Simulation summary

W5TaNi2 (P-4m2, No. 115) by OFR2 (remark: doubtful: it includes the strain energy of another functional's geometry) -> E_f 0.1 eV/atom
C2H4O2SSe (Pc, No. 7), pressurized to 3 GPa by LDA -> electron effective mass m* 0.85 m_e
BaCaZnSe3 (P1, No. 1), P1 configuration, 61% heteroatomic pairs by MACE-MPA-0 (machine-learned potential) -> E_f -1.6 eV/atom
YSc2SiC (P4/mmm, No. 123) by MACE-MPA-0 (machine-learned potential) -> incompressibility 97 GPa
Sc2AgCu2 (I4/mmm, No. 139) by MACE-MPA-0 (machine-learned potential) -> E_f -0.2 eV/atom
BaLa2O4 (Cmcm), -0.75% uniaxial strain along [100] by r2SCAN0 -> computed lowest direct band-gap energy E_dir 5.103 eV
Pb2TiBiSe6 (R-3, No. 148) by r2SCAN-L (remark: doubtful: the average over energy may be far from the value at the Fermi level itself, and can even change the other way) -> electronic DOS in a window of about ±0.2 eV centered on the Fermi energy 0.560 states/eV per atom
Nb2Co2GaP (I-42d, No. 122) by PBEsol+DMFT -> largest local d moment surviving at long times in the paramagnet 0.046 μ_B, largest unscreened (instantaneous) d-shell local moment 1.710 μ_B
CrRuFe2 (P4/mmm, No. 123) by AM05+SOC (remark: doubtful) -> total magnetic moment per atom 0.4 Bohr magnetons per atom
Li2CdSiS2Se2 (C2) by mBJ -> hole conductivity effective mass (directional harmonic mean) 1.614 m_e
TaCr2AlC2 (P63/mmc, No. 194) by PET-OMat-S (machine-learned potential) -> E_f -0.3 eV/atom
H2Ca2O3 (P-3m1), -1.6% uniaxial strain along [11-20] by rev-vdW-DF2 (remark: doubtful) -> hole conductivity effective mass (directional harmonic mean) 1.451 m_e